First-principles data

As vacancy in the interfacial region of pseudomorphic In₀.₅Ga₀.₅P on GaAs(001), 7.7-Å depth into GaAs relative to interface 1, bonded to 4 Ga atoms / HSE06 (remark: one site in one model; a metastable level; this method missed its lab check) / vertical charge transition level above the GaAs VBM (charge +3 → +2): 0.42 eV / Franck-Condon shift in the final state of the +3 → +2 charge transition: 0.33 eV / vertical charge transition level above the GaAs VBM (charge +2 → +3): -0.33 eV / Franck-Condon shift in the final state of the +2 → +3 charge transition: 0.42 eV / total mass-weighted displacement, +3/+2: 5.1 amu^½ Å
interstitial H near the HfO₂/GaAs(110) interface, 0.0 Å into the GaAs from interface 2, the lower (110) face of GaAs against HfO2, bonded to 1 H at charge +1, bonded to 1 Hf at charge -1 / HSE06 (remark: one site in one model; one charge is only metastable; the defect moves or rebonds away from this site; this method missed its lab check) / vertical charge transition level above the GaAs VBM (charge 0 → +1): 0.56 eV / Franck-Condon shift in the final state of the 0 → +1 charge transition: 0.71 eV / total mass-weighted displacement, +1/0: 6.1 amu^½ Å